DFT results

Q: What does r2SCAN meta-GGA give for the (100) surface of Ni2TaGa in Fm-3m (ending in TaGa over 2 Ni)?
A: The electron work function is 4.08 eV.

Task: estimate the r2SCAN meta-GGA result for the (001) surface of Co2Ir in Cm (ending in Ir over Co and Co).
Answer: electron work function 5.04 eV

Task: estimate the r2SCAN meta-GGA result for a (11-20) slab of Zr6NiAl2 in P-62m, hexagonal (outermost layer Zr, subsurface 2 Zr).
Answer: electron work function 3.77 eV

Task: estimate the r2SCAN meta-GGA result for the (101) surface of HfAl2Ge in I4/mmm (ending in half a plane of Ge over Al).
Answer: electron work function 4.26 eV

Task: estimate the r2SCAN meta-GGA result for the (10-11) surface of Hf2GaC in R-3m (ending in Hf over C).
Answer: electron work function 3.47 eV

Q: What does r2SCAN meta-GGA give for the (100) surface of NbIr in P4/mmm (ending in Ir over Nb)?
A: The electron work function is 4.46 eV.

Q: What does r2SCAN meta-GGA give for a (10-10) slab of LaNiSb in P6_3/mmc, hexagonal (outermost layer half a layer of La, subsurface NiSb)?
A: The electron work function is 1.71 eV.

Q: What does r2SCAN meta-GGA give for a (1 1 0) slab of ZnIr2S4 in Fd-3m, cubic (outermost layer S, subsurface Ir)?
A: The electron work function is 5.58 eV.

Task: estimate the r2SCAN meta-GGA result for a (1 0 1) slab of Au2Be in I4/mmm, tetragonal (outermost layer half a layer of Be, subsurface Au).
Answer: electron work function 4.60 eV

Task: estimate the r2SCAN meta-GGA result for a (10-11) slab of hexagonal copper(II) sulfide (outermost layer Cu (out of CuS), subsurface Cu, 2 S (out of CuS2) and CuS2).
Answer: electron work function 5.37 eV

Task: estimate the r2SCAN meta-GGA result for a (1 0 0) slab of half-Heusler TaCoSn in F-43m, cubic (outermost layer half a layer of Co, subsurface TaSn).
Answer: electron work function 3.75 eV

Task: estimate the r2SCAN meta-GGA result for the (100) surface of Ru2MnSn in Fm-3m (ending in half a plane of Ru over MnSn).
Answer: electron work function 4.19 eV